Calculations on the reaction O-H* + Hf(NEt2)4 → O-Hf(NEt2)3* + HNEt2 (first ligand exchange) on hydroxylated α-Al₂O₃(0001) with 15.3 bridging OH/nm² (slab model with a 1.37 nm² lateral cell) with transition-state theory on rev-vdW-DF2//r2SCAN+rVV10 (remark: r2SCAN+rVV10 missed its lab check on barriers; a higher saddle may lie on the way) yield a log10 of the rate constant of crossing the barrier in s⁻¹ (from the adsorbed state, 100 °C) of 3.9, a log10 of the rate constant of crossing the barrier in s⁻¹ (from the adsorbed state, 200 °C) of 5.8, a log10 of the rate constant of crossing the barrier in s⁻¹ (from the adsorbed state, 300 °C) of 7.0 and a log10 of the rate constant of crossing the barrier in s⁻¹ (from the adsorbed state, 400 °C) of 7.8.
Calculations on the reaction C4H12NSi* + H2 → C4H13NSi + H* at a full inhibitor layer of bis(dimethylamino)dimethylsilane (bound by SiMe2(NMe2)2 + H* → SiC4H12N* + C2H7N; 2.0 per nm²) on β-phase Si₃N₄(0001) covered by 6.0 OH and 6.0 NH per nm² (1.50 nm² of surface per supercell) with r2SCAN+rVV10 (remark: the slab has a lower form) yield a Si-H distance at the transition state (a bond that the reaction forms) of 1.74 Å, a H-O distance at the transition state (a bond that the reaction forms) of 1.13 Å, a H-H distance at the transition state (a bond that the reaction breaks) of 1.12 Å, a Si-O distance at the transition state (a bond that the reaction breaks) of 2.00 Å, a lower bound on the transition state's imaginary frequency of 876 cm-1 and a zero-point correction to the transition-state energy (relative to the separated reactants) of 0.11 eV.
Calculations on the reaction O-H* + Ru(tmm)(CO)3 → O-Ru(CO)3(tmm·H)* (Ru(tmm)(CO)3 = tricarbonyl(trimethylenemethane)ruthenium) at a full inhibitor layer of 3-hexyne (bound by hexyne + H* → C6H11*; 2.5 per nm²), less one molecule per cell, on amorphous HfO2 with 6.7 OH per nm² (1.19 nm² cell, gas at 10 Pa) with transition-state theory on rev-vdW-DF2//r2SCAN+rVV10 (remark: not checked against measurements; from a constrained structure, not a true saddle; one patch of a glass that a learned potential made; the true top may be higher; with estimated vibrations) yield a Arrhenius activation energy of the reaction from the adsorbed state (250 °C) of 1.36 eV, a log10 of the rate constant of the reaction from the adsorbed state in s⁻¹ (250 °C) of -1.2, a log10 of the reverse rate constant in s⁻¹ (250 °C) of 5.9 and a log10 of the forward rate per site in s⁻¹, ignoring the reverse reaction (250 °C) of -9.0.
With PBEsol + transition-state theory with r2SCAN vibrations, we obtain for Al1 Au1 (space group No. 11) (Au-rich by 0.2 at.%, β = 92°) (remark: the same calculation in r2SCAN missed its lab check on diffusion in compounds; a lower path may exist) a Arrhenius activation energy at 300 °C of the net-transport (not tracer) diffusivity of Al (across (001)) of 1.38 eV, a log10 of the net-transport (not tracer) diffusivity of Al in cm²/s at 100 °C (across (001)) of -20.9, a log10 of the net-transport (not tracer) diffusivity of Al in cm²/s at 300 °C (across (001)) of -14.4 and a log10 of the net-transport (not tracer) diffusivity of Al in cm²/s at 400 °C (across (001)) of -12.6.
Calculations on gaseous MoCl(CO)4 (name: tetracarbonylchloromolybdenum) with binary-encounter-Bethe (BEB) theory on Hartree-Fock orbitals with an ωB97M-V threshold (remark: not checked against measurements; Hartree-Fock's electronic state may differ from DFT's) yield a total electron-impact ionization cross section at 70 eV of 17.3 Å², a total electron-impact ionization cross section at 100 eV of 17.4 Å², a total electron-impact ionization cross section at 200 eV of 14.6 Å², a total electron-impact ionization cross section at 500 eV of 8.98 Å² and a total electron-impact ionization cross section at 1000 eV of 5.55 Å².
With r2SCAN+rVV10, we obtain for an inhibitor layer of bis(dimethylamino)dimethylsilane (bound by SiMe2(NMe2)2 → SiC6H17N2* + ½ H2) on bare Ru(0001) surface (1.57 nm² of surface per supercell) (remark: this method missed its lab check on layers' densities and losses) a saturation coverage (until sites run out or further molecules gain over 1.5 eV less than the first) of 1.9 molecules per nm².
Calculations on gaseous Zn(NHtBu) (name: (tert-butylamido)zinc) with ωB97M-V//ωB97X-D3(BJ) yield a Zn 4s share of the orbital emptied by vertical ionization of 62 %, a N 2p share of the orbital emptied by vertical ionization of 18 %, a share of the orbital emptied by vertical ionization that lies outside the free atoms' occupied shells of 12 % and a root-mean-square radius of the orbital emptied by vertical ionization of 1.9 Å.
Calculations on the (012) face of dinickel silicide (Ni₂Si) (space group No. 62) (outer planes as cut: Ni/Ni/Ni/Ni at depths of 0.0/0.1/0.5/0.6 Å, axes: 5.0 × 3.7 × 7.0 Å) with r2SCAN+rVV10//rev-vdW-DF2 (remark: not checked against measurements) yield a surface energy (at mid-range chemical potentials) of 2.91 J/m2.
Calculations on an O vacancy (charge +1; the missing O was bonded to 4 Zn; nearest metals Zn at 1.8 Å, Zn at 1.9 Å, Zn at 2.0 Å, Zn at 2.3 Å and Ga at 3.5 Å) in amorphous In-Ga-Zn oxide (In:Ga:Zn = 1:1:4) with hybrid DFT (HSE06) (remark: not checked against measurements; a learned potential made the glass) yield an energy relative to the mean of the two neighbouring charge states (positive if this form is never stable) of 0.53 eV.
With rev-vdW-DF2//r2SCAN+rVV10, we obtain for the reaction Ru(tmm)(CO)3 → Ru(tmm)(CO)2* + CO* (Ru(tmm)(CO)3 = tricarbonyl(trimethylenemethane)ruthenium) at a full inhibitor layer of acetylacetone (enol) (bound by Hacac → C5H7O2* + ½ H2; 3.3 per nm²), less one molecule per cell, on bare Mo(110) surface (1.54 nm² of surface per supercell) (remark: not checked against measurements; the top may be a constrained point on the way into the layer) a transition-state energy (relative to the separated reactants) of 0.40 eV and a shift of the transition-state energy by the inhibitor (inhibited less uninhibited surface, each at its best site) of 5.15 eV.
Calculations on an O atom (neighbours Ga at 1.81 Å (which has 3 O), Ga at 1.83 Å (3 O), Zn at 2.04 Å (4 O); 2.63 Å from the defect) at an O vacancy holding one H (charge 0; as H on metal; the missing O was bonded to 1 Ga and 3 Zn; nearest metals Ga at 1.8 Å, Zn at 1.9 Å, Zn at 2.2 Å, Zn at 2.7 Å and Zn at 3.3 Å) in amorphous In-Ga-Zn oxide (In:Ga:Zn = 1:3:6) with DFT (r2SCAN) (remark: a learned potential made the glass; this form is never the stable one in HSE06) yield a net s spin on the atom (in its PAW sphere) of 0.004 electrons and a net p spin on the atom (in its PAW sphere) of 0.056 electrons.
Calculations on the gas-phase reaction SiH2Br2 → SiHBr + HBr with CCSD(T)//ωB97M-V (remark: not checked against measurements) yield an activation enthalpy at 298 K (one step) of 270.8 kJ/mol.